First-principles data

| Compound | Symmetry | Method | Average volume per atom [A^3/atom] |
|---|---|---|---|
| MgHfRuRh | F-43m | r²SCAN | 15.8 |
| C<sub>12</sub>H<sub>12</sub>ClNO<sub>2</sub>S<sub>3</sub> | P-1, #2 | r²SCAN+rVV10 | 11.3 |
| LaMg<sub>11</sub>Ni | C2/m, #12 | r²SCAN | 22.5 |
| Ca<sub>8</sub>Pt<sub>2</sub>Si | Cm, #8 | r²SCAN | 30.1 |
| YPu<sub>3</sub>N<sub>4</sub> | Cmmm, #65 | r²SCAN | 15.1 |
| KCaInSe<sub>3</sub> | Cmcm, #63 | r²SCAN+rVV10 | 29.6 |
| Sr<sub>2</sub>AgAu<sub>6</sub>Si | C2/m, #12 | r²SCAN | 23.2 |
| CaAg2CuF6 | P21/c | r²SCAN+U | 13.8 |